Relaxed structures from a DFT study of W on Si's site at the C core of the basal 30° Shockley partial in SiC (P63mc)

They can include metastable forms and reference structures, such as a clean host or a free molecule. Learned potentials proposed many of the starting structures, and made any amorphous part.

The defect in the dipole's cell (C448Si447W), relaxed in r2SCAN:
896
Lattice="19.1785 -20.1684 -0.681 18.2296 20.1684 0.7312 0 0 12.3107" pbc="T T T"
Si 20.819 -2.2 0.132
C 15.396 -0.339 0.083
Si 11.856 0.229 0.075
C 17.268 -17.958 0.192
Si 20.832 -17.332 0.195
C 20.884 -15.441 0.248
C 20.898 -5.354 0.242
Si 19.107 -4.731 0.23
C 19.054 -2.836 0.159
C 24.433 -2.8 0.184
Si 15.493 -2.228 0.198
Si 26.209 -2.137 0.196
C 15.551 -15.436 0.286
Si 19.111 -14.809 0.26
C 19.14 -12.914 0.291
C 24.5 -12.925 0.312
Si 15.584 -12.291 0.326
Si 20.924 -12.289 0.291
C 15.593 -10.407 0.327
C 20.932 -10.398 0.302
Si 17.37 -9.775 0.303
Si 22.713 -9.761 0.322
C 17.365 -7.884 0.286
C 22.706 -7.86 0.316
Si 15.586 -7.268 0.302
Si 20.919 -7.244 0.284
C 15.568 -5.386 0.276
Si 13.787 -4.775 0.325
Si 24.474 -4.695 0.277
C 13.753 -2.893 0.299
C 13.805 -12.906 0.366
C 10.257 -10.393 0.431
C 26.287 -10.401 0.381
Si 12.037 -9.779 0.379
Si 28.07 -9.766 0.447
C 12.033 -7.898 0.362
Si 10.252 -7.292 0.426
Si 26.285 -7.21 0.39
C 10.248 -5.422 0.436
C 26.281 -5.298 0.357
Si 10.244 -2.34 0.384
C 28.066 -7.854 0.474
Si 8.476 -4.791 0.508
Si 29.896 -4.698 0.542
C 31.674 -5.35 0.595
C 8.479 -2.916 0.554
C 29.941 -2.801 0.603
Si 8.654 0.239 0.634
C 3.22 -2.844 0.67
Si 4.998 -2.22 0.658
Si 31.754 -2.191 0.69
C 5.069 -0.326 0.757
C 31.88 -0.297 0.837
Si 3.322 0.313 0.781
Si 35.421 0.321 0.838
Si 30.143 0.344 0.91
C 3.421 2.204 0.873
Si 7.046 2.789 0.935
C 8.842 2.114 0.985
C 30.202 2.242 1.026
Si 33.738 2.844 0.962
C 7.087 4.687 0.992
Si 5.3 5.34 0.962
Si 7.11 7.862 1.037
Si 28.48 2.971 1.142
Si 10.695 5.296 1.112
Si 32.016 5.373 1.07
C 10.689 7.212 1.117
C 12.495 4.676 1.242
C 28.49 4.826 1.164
Si 26.709 5.419 1.241
C 26.708 7.296 1.233
Si 12.471 7.854 1.197
Si 28.487 7.902 1.175
C 12.464 9.754 1.211
Si 24.926 10.398 1.231
C 24.929 12.28 1.229
Si 12.473 12.924 1.246
C 24.999 2.252 1.315
Si 12.523 2.776 1.33
C 23.182 4.752 1.321
Si 16.078 5.349 1.319
Si 21.404 5.372 1.34
C 16.053 7.246 1.277
C 21.384 7.264 1.308
Si 17.828 7.876 1.3
Si 23.154 7.896 1.284
C 17.818 9.765 1.29
C 23.149 9.776 1.267
Si 14.248 10.39 1.258
Si 19.597 10.399 1.292
C 14.253 12.291 1.28
C 19.604 12.293 1.301
Si 17.828 12.915 1.308
Si 23.159 12.909 1.274
C 17.853 14.805 1.341
C 23.175 14.792 1.306
Si 16.082 15.438 1.339
Si 21.411 15.432 1.341
Si 25.074 0.353 1.436
C 14.341 2.184 1.412
C 19.708 2.215 1.425
Si 17.92 2.835 1.422
Si 23.224 2.865 1.37
C 17.866 4.725 1.353
C 16.133 17.334 1.401
Si 17.923 17.964 1.419
C 23.344 -0.297 1.525
Si 19.809 0.32 1.532
C 18.002 19.859 1.497
C 18.062 -0.324 1.571
Si 14.458 0.29 1.597
C 19.928 -17.959 1.72
Si 18.165 -17.329 1.739
C 16.399 -2.851 1.735
C 21.732 -2.823 1.694
Si 18.154 -2.212 1.686
Si 23.502 -2.181 1.688
C 12.677 -0.364 1.708
C 18.213 -15.44 1.793
Si 16.445 -14.807 1.825
Si 21.789 -14.814 1.796
C 21.817 -12.915 1.828
Si 18.251 -12.291 1.835
Si 23.604 -12.292 1.848
C 18.26 -10.404 1.841
Si 20.039 -9.768 1.838
C 20.032 -7.873 1.825
Si 18.249 -7.255 1.818
C 18.229 -5.368 1.782
C 23.583 -5.334 1.818
Si 16.445 -4.744 1.796
Si 21.784 -4.718 1.775
C 27.208 -2.72 1.815
Si 12.835 -2.249 1.821
C 16.47 -12.915 1.856
Si 12.923 -12.278 1.916
C 12.928 -10.401 1.91
C 23.609 -10.395 1.867
Si 14.703 -9.776 1.87
Si 25.393 -9.758 1.911
C 14.697 -7.887 1.851
C 25.388 -7.846 1.918
Si 12.914 -7.276 1.89
Si 23.598 -7.229 1.86
C 12.897 -5.394 1.878
Si 27.192 -4.653 1.902
Si 9.364 -9.778 1.98
C 9.361 -7.903 1.97
Si 7.589 -7.279 2.03
Si 28.965 -7.222 2.031
C 28.976 -5.317 2.049
Si 11.118 -4.772 1.959
C 11.076 -2.854 1.978
C 7.597 -5.405 2.056
Si 5.838 -4.751 2.113
Si 7.659 -2.261 2.133
Si 29.052 -2.159 2.143
Si 32.582 -4.722 2.159
C 5.872 -2.857 2.173
C 32.633 -2.825 2.227
Si 2.348 -2.208 2.22
C 7.806 -0.368 2.221
Si 34.432 -2.201 2.267
C 2.418 -0.313 2.298
Si 0.665 0.319 2.318
Si 6.016 0.288 2.288
Si 27.636 0.55 2.347
C 34.521 -0.306 2.366
Si 32.762 0.329 2.402
C 6.12 2.177 2.442
Si 4.339 2.822 2.428
C 29.274 -0.293 2.455
C 32.844 2.219 2.496
C 4.391 4.715 2.485
Si 9.776 2.727 2.608
Si 31.092 2.86 2.567
C 9.789 4.647 2.617
C 31.124 4.749 2.615
Si 7.998 5.311 2.554
C 8.006 7.224 2.58
Si 9.791 7.852 2.646
C 27.62 2.368 2.705
Si 29.369 5.417 2.695
C 13.374 7.231 2.75
C 29.376 7.294 2.706
C 9.786 9.757 2.675
Si 11.568 10.395 2.74
Si 25.852 2.917 2.824
C 25.827 4.79 2.798
Si 13.394 5.328 2.783
Si 24.054 5.396 2.844
C 18.721 7.255 2.846
C 24.042 7.281 2.821
Si 15.154 7.866 2.803
Si 20.494 7.884 2.844
Si 25.817 7.902 2.779
C 15.144 9.759 2.803
C 20.486 9.77 2.83
C 25.815 9.776 2.762
Si 16.926 10.395 2.827
Si 22.262 10.402 2.811
C 11.569 12.302 2.769
C 16.932 12.291 2.842
C 22.268 12.291 2.815
Si 15.153 12.916 2.829
Si 20.496 12.915 2.841
C 11.605 2.131 2.874
C 22.358 2.23 2.928
Si 15.241 2.823 2.939
Si 20.578 2.847 2.949
C 15.191 4.713 2.857
C 20.528 4.736 2.89
Si 18.746 5.361 2.885
C 15.179 14.808 2.862
C 20.517 14.802 2.874
Si 18.75 15.436 2.89
C 18.795 17.33 2.948
C 26.055 -0.247 2.989
Si 22.448 0.335 3.044
C 17.04 2.205 2.969
C 15.413 -0.338 3.128
C 20.703 -0.312 3.09
Si 17.156 0.309 3.084
C 19.054 -2.836 3.239
Si 20.818 -2.199 3.212
C 17.268 -17.957 3.269
Si 20.832 -17.332 3.27
C 20.885 -15.442 3.325
Si 19.111 -14.81 3.337
C 20.898 -5.354 3.321
Si 19.107 -4.73 3.309
C 13.75 -2.875 3.344
C 24.449 -2.787 3.261
Si 15.498 -2.227 3.261
Si 26.237 -2.117 3.28
Si 11.794 0.249 3.286
C 15.552 -15.435 3.363
C 13.806 -12.906 3.444
C 19.14 -12.914 3.369
C 24.497 -12.921 3.389
Si 15.585 -12.291 3.403
Si 20.924 -12.289 3.368
C 15.593 -10.407 3.402
C 20.932 -10.398 3.38
Si 17.37 -9.774 3.38
Si 22.713 -9.762 3.4
C 12.033 -7.899 3.44
C 17.364 -7.882 3.362
C 22.706 -7.862 3.394
Si 15.585 -7.266 3.379
Si 20.919 -7.245 3.362
C 15.567 -5.381 3.35
C 26.283 -5.298 3.433
Si 13.787 -4.766 3.392
Si 24.48 -4.689 3.354
C 10.256 -10.392 3.51
C 26.287 -10.401 3.458
Si 12.036 -9.779 3.456
Si 28.07 -9.765 3.523
Si 10.253 -7.292 3.494
Si 26.285 -7.209 3.466
C 10.248 -5.422 3.506
C 28.067 -7.853 3.551
Si 8.477 -4.793 3.595
Si 29.894 -4.699 3.625
Si 10.232 -2.323 3.613
C 31.673 -5.35 3.674
C 8.475 -2.919 3.659
C 3.22 -2.844 3.743
C 29.936 -2.803 3.693
Si 4.998 -2.22 3.729
Si 31.749 -2.187 3.774
C 5.078 -0.325 3.803
Si 3.326 0.313 3.84
C 31.86 -0.293 3.933
Si 8.59 0.261 3.853
Si 35.422 0.321 3.917
C 3.422 2.203 3.946
Si 30.102 0.352 4.005
Si 7.03 2.805 4.018
Si 33.739 2.845 4.039
Si 5.296 5.345 4.04
C 8.808 2.14 4.076
C 30.205 2.24 4.11
C 7.079 4.698 4.07
Si 32.018 5.373 4.148
Si 7.109 7.864 4.114
C 10.219 -0.507 4.156
Si 28.474 2.927 4.229
C 28.486 4.802 4.246
Si 10.697 5.302 4.185
C 10.69 7.216 4.193
C 12.502 4.692 4.313
Si 26.712 5.414 4.319
C 26.709 7.293 4.311
Si 12.472 7.857 4.272
Si 28.486 7.904 4.253
C 12.464 9.757 4.287
C 23.149 9.776 4.345
Si 14.249 10.392 4.335
Si 24.926 10.399 4.309
C 24.929 12.28 4.307
Si 12.472 12.924 4.323
C 24.999 2.261 4.389
Si 12.538 2.8 4.398
Si 23.225 2.866 4.445
C 17.865 4.725 4.43
C 23.182 4.753 4.398
Si 16.077 5.35 4.395
Si 21.405 5.373 4.417
C 16.052 7.247 4.354
C 21.384 7.265 4.385
Si 17.828 7.877 4.378
Si 23.153 7.896 4.362
C 17.818 9.766 4.368
Si 19.597 10.399 4.37
C 14.253 12.292 4.358
C 19.604 12.293 4.379
Si 17.828 12.916 4.386
Si 23.159 12.909 4.35
C 17.854 14.805 4.419
C 23.174 14.792 4.381
Si 16.082 15.438 4.417
Si 21.411 15.432 4.417
Si 25.114 0.37 4.497
C 14.359 2.193 4.483
C 19.706 2.215 4.503
Si 17.918 2.836 4.499
C 16.133 17.333 4.478
Si 17.923 17.964 4.497
C 18.051 -0.321 4.65
C 23.364 -0.289 4.586
Si 19.803 0.32 4.611
C 18.003 19.859 4.577
C 12.855 -0.368 4.736
Si 14.545 0.298 4.653
C 19.931 -17.96 4.798
Si 18.166 -17.33 4.817
C 16.39 -2.846 4.813
C 21.736 -2.82 4.77
Si 18.149 -2.21 4.764
Si 23.507 -2.173 4.761
C 18.214 -15.44 4.871
Si 16.445 -14.807 4.902
Si 21.786 -14.81 4.874
C 16.47 -12.914 4.934
C 21.815 -12.912 4.905
Si 18.251 -12.291 4.913
Si 23.603 -12.291 4.926
C 18.259 -10.403 4.918
C 23.609 -10.394 4.945
Si 14.708 -9.78 4.947
Si 20.038 -9.768 4.916
C 14.706 -7.897 4.928
C 20.031 -7.872 4.902
Si 18.248 -7.255 4.895
Si 23.598 -7.229 4.936
C 18.225 -5.366 4.86
C 23.584 -5.334 4.893
Si 16.44 -4.741 4.874
Si 21.786 -4.716 4.852
C 27.198 -2.731 4.896
Si 12.879 -2.265 4.887
Si 12.924 -12.277 4.993
C 12.929 -10.4 4.988
Si 25.393 -9.756 4.988
C 9.365 -7.893 5.049
C 25.388 -7.845 4.995
Si 12.93 -7.291 4.966
C 12.929 -5.424 4.951
Si 11.156 -4.839 5.03
Si 27.189 -4.657 4.981
C 11.171 -3.008 5.039
Si 9.365 -9.773 5.058
Si 7.588 -7.278 5.108
Si 28.965 -7.224 5.109
C 7.591 -5.405 5.136
C 28.974 -5.32 5.128
Si 5.83 -4.755 5.191
Si 32.584 -4.723 5.236
Si 7.605 -2.248 5.212
Si 29.023 -2.147 5.222
C 5.846 -2.868 5.252
C 32.637 -2.828 5.303
Si 2.355 -2.208 5.298
Si 34.434 -2.201 5.344
C 7.619 -0.354 5.314
C 2.437 -0.313 5.375
C 34.527 -0.306 5.441
Si 0.674 0.318 5.396
Si 5.93 0.305 5.376
C 29.162 -0.263 5.516
Si 32.774 0.33 5.471
C 6.091 2.192 5.518
Si 4.326 2.834 5.506
C 32.848 2.22 5.573
Si 31.096 2.862 5.641
C 4.383 4.723 5.562
Si 7.997 5.316 5.63
Si 9.787 2.749 5.669
C 9.792 4.661 5.691
C 31.126 4.75 5.692
C 8.005 7.228 5.658
Si 9.79 7.855 5.723
C 27.591 2.372 5.779
Si 29.371 5.419 5.764
C 13.375 7.24 5.826
C 29.377 7.295 5.78
C 9.786 9.76 5.752
C 25.816 9.778 5.839
Si 11.569 10.395 5.818
C 11.569 12.302 5.847
C 10.249 -0.509 5.901
C 11.636 2.164 5.926
Si 25.837 2.928 5.899
C 15.19 4.719 5.937
C 25.821 4.797 5.878
Si 13.396 5.343 5.858
Si 24.051 5.4 5.922
C 18.721 7.255 5.924
C 24.041 7.284 5.899
Si 15.155 7.87 5.881
Si 20.494 7.885 5.922
Si 25.817 7.903 5.855
C 15.145 9.762 5.88
C 20.486 9.771 5.907
Si 16.926 10.395 5.905
Si 22.263 10.403 5.889
C 16.933 12.292 5.92
C 22.269 12.292 5.893
Si 15.154 12.916 5.907
Si 20.496 12.916 5.919
C 15.18 14.807 5.939
C 25.948 -0.285 6.046
C 22.361 2.23 6.006
Si 15.239 2.83 6.017
Si 20.58 2.847 6.027
C 20.528 4.736 5.968
Si 18.746 5.361 5.962
C 20.519 14.803 5.952
Si 18.751 15.437 5.968
C 18.799 17.332 6.026
Si 22.459 0.335 6.113
Si 27.59 0.554 6.141
C 17.038 2.207 6.051
C 15.415 -0.329 6.228
C 20.709 -0.311 6.164
Si 11.87 0.276 6.167
Si 17.159 0.312 6.178
C 17.269 -17.957 6.347
C 19.055 -2.834 6.315
C 24.433 -2.799 6.34
Si 15.5 -2.221 6.349
Si 20.82 -2.199 6.288
Si 20.832 -17.332 6.35
C 15.551 -15.436 6.441
C 20.885 -15.441 6.403
Si 19.111 -14.809 6.415
C 19.14 -12.914 6.446
Si 20.924 -12.289 6.446
C 17.364 -7.882 6.441
Si 20.919 -7.244 6.439
C 15.567 -5.381 6.43
C 20.898 -5.353 6.398
Si 19.107 -4.73 6.386
Si 24.474 -4.695 6.433
C 13.753 -2.874 6.433
Si 26.209 -2.137 6.351
C 13.805 -12.906 6.522
C 24.497 -12.922 6.467
Si 15.584 -12.29 6.482
Si 26.285 -12.301 6.51
C 15.593 -10.406 6.483
C 20.932 -10.398 6.458
C 26.286 -10.398 6.535
Si 12.037 -9.777 6.535
Si 17.37 -9.774 6.459
Si 22.713 -9.761 6.477
C 12.033 -7.896 6.517
C 22.707 -7.86 6.472
Si 15.585 -7.265 6.457
Si 26.285 -7.21 6.545
C 26.281 -5.298 6.513
Si 13.788 -4.765 6.471
Si 10.256 -2.309 6.51
C 10.257 -10.393 6.587
Si 28.07 -9.765 6.602
C 28.067 -7.853 6.63
Si 10.254 -7.287 6.58
C 10.252 -5.413 6.588
Si 8.482 -4.782 6.661
Si 29.896 -4.698 6.697
C 8.492 -2.902 6.704
C 31.674 -5.35 6.751
C 3.222 -2.843 6.826
C 29.94 -2.801 6.758
Si 5.001 -2.22 6.814
Si 31.754 -2.192 6.845
Si 8.678 0.254 6.766
C 5.077 -0.325 6.913
Si 3.326 0.313 6.937
C 31.88 -0.297 6.992
Si 35.421 0.321 6.994
C 3.422 2.204 7.028
Si 30.142 0.344 7.066
C 8.822 2.133 7.121
Si 7.033 2.796 7.08
Si 33.739 2.844 7.117
C 7.08 4.694 7.145
Si 5.296 5.343 7.116
C 30.202 2.242 7.181
Si 32.017 5.373 7.226
Si 28.48 2.971 7.298
C 28.49 4.826 7.319
Si 10.689 5.313 7.264
C 10.687 7.223 7.271
Si 28.487 7.903 7.33
Si 12.527 2.838 7.448
C 12.499 4.717 7.386
Si 26.71 5.42 7.396
C 16.052 7.248 7.433
C 26.708 7.296 7.389
Si 12.472 7.858 7.353
Si 23.154 7.897 7.44
C 12.465 9.757 7.366
C 17.818 9.766 7.446
C 23.149 9.776 7.423
Si 14.249 10.392 7.413
Si 19.597 10.399 7.448
Si 24.926 10.399 7.387
C 14.254 12.292 7.436
C 24.929 12.28 7.385
Si 12.473 12.924 7.401
Si 23.159 12.909 7.43
C 24.998 2.252 7.47
Si 23.224 2.865 7.526
C 17.865 4.726 7.509
C 23.182 4.753 7.476
Si 16.077 5.352 7.475
Si 21.404 5.372 7.496
C 21.384 7.264 7.463
Si 17.828 7.877 7.456
C 19.604 12.293 7.457
Si 17.828 12.916 7.464
C 17.853 14.805 7.496
C 23.175 14.793 7.463
Si 16.082 15.439 7.494
Si 21.411 15.432 7.497
Si 25.074 0.353 7.592
C 14.337 2.203 7.563
C 19.707 2.215 7.58
Si 17.919 2.837 7.577
C 16.133 17.334 7.556
Si 17.923 17.964 7.575
C 18.061 -0.322 7.729
C 23.343 -0.297 7.681
Si 14.491 0.31 7.738
Si 19.809 0.32 7.689
C 18.002 19.859 7.653
Si 18.153 -2.211 7.842
Si 23.502 -2.181 7.844
C 12.733 -0.375 7.768
C 19.929 -17.959 7.876
Si 18.165 -17.329 7.895
C 18.214 -15.44 7.949
C 18.228 -5.366 7.937
Si 21.783 -4.718 7.931
C 16.396 -2.848 7.891
C 21.731 -2.823 7.85
Si 16.445 -14.807 7.98
Si 21.789 -14.814 7.952
C 16.47 -12.914 8.011
C 21.816 -12.915 7.983
Si 18.251 -12.291 7.99
Si 23.603 -12.291 8.004
C 18.26 -10.403 7.996
C 23.609 -10.394 8.022
Si 14.703 -9.774 8.025
Si 20.039 -9.768 7.993
C 14.696 -7.884 8.005
C 20.032 -7.872 7.98
Si 12.914 -7.271 8.043
Si 18.249 -7.255 7.973
Si 23.598 -7.229 8.015
C 12.897 -5.384 8.028
C 23.583 -5.334 7.974
Si 16.444 -4.743 7.951
C 27.207 -2.721 7.97
Si 12.842 -2.259 7.965
Si 12.924 -12.277 8.071
C 12.928 -10.4 8.065
Si 9.364 -9.776 8.134
Si 25.392 -9.757 8.066
C 9.362 -7.9 8.123
C 25.388 -7.846 8.073
Si 11.117 -4.76 8.112
Si 27.192 -4.653 8.058
C 11.075 -2.825 8.126
Si 7.59 -7.276 8.184
Si 28.966 -7.222 8.187
C 7.6 -5.399 8.209
C 28.976 -5.317 8.205
Si 5.841 -4.748 8.267
Si 32.582 -4.722 8.314
C 5.88 -2.853 8.327
Si 7.671 -2.255 8.285
Si 29.052 -2.159 8.299
C 32.633 -2.825 8.383
Si 2.349 -2.208 8.375
Si 34.432 -2.201 8.422
C 7.839 -0.364 8.371
Si 6.03 0.29 8.443
C 2.42 -0.313 8.453
C 34.521 -0.306 8.522
Si 0.667 0.319 8.473
Si 27.636 0.55 8.503
C 29.274 -0.293 8.61
Si 32.762 0.329 8.558
C 6.121 2.179 8.596
Si 4.34 2.822 8.583
C 4.39 4.716 8.64
C 32.844 2.219 8.651
Si 9.723 2.767 8.729
Si 31.092 2.86 8.722
Si 7.985 5.328 8.708
C 8 7.235 8.735
C 9.768 4.676 8.765
C 31.124 4.749 8.771
Si 9.789 7.855 8.803
C 9.786 9.759 8.831
C 27.62 2.368 8.861
Si 13.394 5.334 8.944
Si 29.37 5.417 8.851
C 13.374 7.235 8.908
C 29.376 7.294 8.861
Si 25.817 7.903 8.934
C 25.815 9.776 8.917
Si 11.569 10.395 8.897
C 11.569 12.302 8.925
C 11.558 2.295 8.969
Si 25.852 2.917 8.98
C 15.19 4.715 9.015
C 20.527 4.736 9.046
C 25.827 4.79 8.953
Si 18.745 5.361 9.041
Si 24.054 5.397 8.999
C 18.721 7.255 9.002
C 24.043 7.282 8.976
Si 15.154 7.868 8.96
Si 20.493 7.884 9
C 15.144 9.76 8.958
C 20.486 9.77 8.985
Si 16.926 10.395 8.982
Si 22.262 10.403 8.967
C 16.932 12.292 8.998
C 22.268 12.291 8.97
Si 15.153 12.916 8.985
Si 20.496 12.915 8.997
C 15.179 14.808 9.017
C 20.518 14.802 9.029
Si 18.75 15.436 9.045
C 26.055 -0.247 9.145
C 17.037 2.204 9.125
C 22.357 2.23 9.084
Si 15.239 2.825 9.098
Si 20.577 2.847 9.105
C 18.796 17.33 9.103
C 20.701 -0.312 9.247
Si 17.15 0.308 9.245
Si 22.447 0.335 9.2
C 15.402 -0.337 9.286
C 17.269 -17.957 9.424
Si 20.834 -17.333 9.426
C 19.052 -2.835 9.395
C 24.449 -2.787 9.416
Si 15.492 -2.227 9.418
Si 20.816 -2.2 9.368
Si 26.237 -2.117 9.435
W 11.741 0.344 9.371
C 15.552 -15.435 9.518
C 20.885 -15.442 9.481
Si 19.112 -14.81 9.492
C 19.14 -12.914 9.524
C 24.496 -12.92 9.545
Si 20.924 -12.289 9.524
C 20.932 -10.398 9.535
Si 17.37 -9.774 9.536
C 17.364 -7.882 9.517
C 22.706 -7.862 9.55
Si 15.585 -7.266 9.534
Si 20.919 -7.245 9.517
C 15.566 -5.382 9.505
C 20.897 -5.354 9.477
Si 13.787 -4.768 9.547
Si 19.106 -4.73 9.465
Si 24.48 -4.689 9.51
C 13.744 -2.878 9.5
C 13.806 -12.906 9.599
Si 15.585 -12.29 9.558
C 15.593 -10.406 9.557
C 26.286 -10.399 9.615
Si 12.037 -9.778 9.611
Si 22.713 -9.762 9.555
C 12.034 -7.896 9.594
Si 10.253 -7.29 9.647
Si 26.285 -7.21 9.622
C 26.283 -5.298 9.589
C 10.256 -10.391 9.664
Si 28.07 -9.765 9.68
C 28.067 -7.853 9.707
C 10.249 -5.42 9.657
Si 8.48 -4.789 9.749
C 31.673 -5.35 9.829
Si 29.894 -4.699 9.78
C 8.479 -2.914 9.814
C 29.936 -2.803 9.848
Si 10.235 -2.303 9.786
C 3.222 -2.843 9.897
Si 5.002 -2.219 9.883
Si 31.749 -2.187 9.93
C 5.083 -0.324 9.956
Si 3.329 0.313 9.993
Si 8.604 0.266 10.019
C 31.86 -0.294 10.088
Si 35.423 0.321 10.072
C 3.425 2.203 10.103
Si 30.102 0.352 10.161
C 8.806 2.15 10.226
Si 7.027 2.808 10.174
Si 33.739 2.845 10.194
C 7.075 4.701 10.225
Si 5.294 5.347 10.196
C 30.205 2.24 10.265
Si 10.695 5.297 10.341
Si 32.018 5.373 10.303
C 10.688 7.213 10.349
Si 7.107 7.866 10.271
Si 28.474 2.927 10.384
C 28.486 4.802 10.401
Si 12.471 7.854 10.432
Si 28.487 7.905 10.408
C 12.464 9.755 10.444
C 10.199 -0.522 10.483
C 24.998 2.261 10.544
C 12.503 4.686 10.473
Si 26.712 5.414 10.474
C 16.051 7.245 10.511
C 21.384 7.265 10.54
C 26.709 7.294 10.466
Si 17.827 7.876 10.534
Si 23.154 7.897 10.517
C 17.818 9.765 10.524
C 23.15 9.776 10.5
Si 14.248 10.391 10.491
Si 19.597 10.399 10.526
Si 24.927 10.4 10.463
C 14.253 12.291 10.513
C 19.604 12.292 10.535
C 24.93 12.281 10.46
Si 12.472 12.924 10.479
Si 17.828 12.915 10.542
Si 23.159 12.91 10.505
C 23.176 14.793 10.535
C 14.362 2.186 10.643
Si 12.546 2.778 10.554
Si 23.224 2.866 10.601
C 17.864 4.724 10.587
C 23.182 4.753 10.553
Si 16.075 5.348 10.554
Si 21.404 5.373 10.572
C 17.854 14.805 10.574
Si 16.082 15.438 10.572
Si 21.412 15.432 10.572
C 16.134 17.333 10.633
C 23.364 -0.289 10.741
Si 25.114 0.37 10.652
C 19.704 2.214 10.659
Si 17.915 2.834 10.656
Si 17.923 17.964 10.652
C 18.003 19.859 10.731
C 18.044 -0.323 10.809
Si 14.51 0.285 10.814
Si 19.798 0.319 10.768
C 21.736 -2.82 10.925
Si 18.145 -2.212 10.92
Si 23.507 -2.174 10.916
C 19.932 -17.96 10.953
Si 18.166 -17.33 10.972
C 18.214 -15.44 11.027
Si 21.786 -14.81 11.031
C 18.224 -5.366 11.015
C 23.584 -5.334 11.048
Si 16.438 -4.743 11.03
Si 21.785 -4.716 11.007
C 16.385 -2.847 10.969
C 12.837 -0.447 10.964
Si 16.445 -14.807 11.058
C 16.47 -12.914 11.089
C 21.815 -12.913 11.061
Si 12.924 -12.277 11.148
Si 18.251 -12.291 11.068
Si 23.603 -12.292 11.083
C 12.929 -10.4 11.142
C 18.26 -10.403 11.073
C 23.609 -10.394 11.101
Si 14.708 -9.781 11.102
Si 20.038 -9.769 11.071
Si 25.392 -9.757 11.145
C 14.707 -7.898 11.083
C 20.031 -7.873 11.058
Si 12.931 -7.292 11.122
Si 18.247 -7.255 11.051
Si 23.598 -7.229 11.091
C 12.928 -5.426 11.109
Si 27.189 -4.657 11.136
C 27.199 -2.731 11.051
Si 12.871 -2.308 11.072
Si 9.365 -9.773 11.212
C 9.365 -7.894 11.202
C 25.388 -7.845 11.151
Si 11.15 -4.848 11.188
C 11.158 -3.023 11.208
Si 7.589 -7.279 11.262
Si 28.965 -7.224 11.265
C 7.591 -5.406 11.288
C 28.974 -5.321 11.284
Si 5.83 -4.754 11.345
Si 32.584 -4.723 11.391
C 5.846 -2.868 11.407
Si 7.606 -2.247 11.369
Si 29.023 -2.147 11.378
C 32.638 -2.828 11.458
Si 2.355 -2.208 11.453
Si 34.434 -2.201 11.499
C 7.612 -0.351 11.476
C 2.437 -0.312 11.528
Si 5.927 0.306 11.533
C 34.527 -0.306 11.596
Si 0.674 0.318 11.55
Si 32.774 0.33 11.626
C 29.162 -0.263 11.671
C 6.096 2.192 11.679
C 32.848 2.22 11.729
Si 4.329 2.834 11.664
C 4.384 4.723 11.719
Si 9.792 2.738 11.83
Si 31.096 2.862 11.796
C 9.794 4.651 11.849
C 31.126 4.75 11.847
Si 7.999 5.312 11.786
C 8.006 7.224 11.813
C 27.591 2.372 11.934
Si 29.371 5.419 11.92
C 29.377 7.295 11.935
Si 9.791 7.85 11.88
C 9.786 9.756 11.908
C 25.821 4.797 12.033
Si 13.392 5.324 12.023
C 13.373 7.229 11.987
Si 15.153 7.865 12.038
Si 25.817 7.903 12.011
C 15.143 9.759 12.036
C 25.816 9.778 11.994
Si 11.569 10.394 11.974
Si 22.263 10.403 12.044
C 11.569 12.301 12.003
C 22.269 12.292 12.048
C 11.631 2.13 12.078
Si 25.837 2.928 12.054
C 15.189 4.711 12.095
C 20.528 4.735 12.123
Si 18.746 5.36 12.118
Si 24.051 5.4 12.077
C 18.721 7.255 12.079
C 24.042 7.284 12.054
Si 20.494 7.884 12.077
C 20.486 9.771 12.063
Si 16.925 10.394 12.06
C 16.932 12.291 12.075
Si 15.153 12.915 12.062
Si 20.497 12.916 12.074
C 15.18 14.807 12.095
C 20.519 14.803 12.106
Si 18.751 15.437 12.123
C 10.219 -0.54 12.171
C 25.948 -0.285 12.201
C 17.037 2.203 12.208
C 22.361 2.23 12.161
Si 15.239 2.819 12.179
Si 20.579 2.846 12.182
C 18.799 17.331 12.181
C 20.709 -0.312 12.319
Si 17.145 0.307 12.337
Si 22.459 0.335 12.267
Si 27.59 0.554 12.297
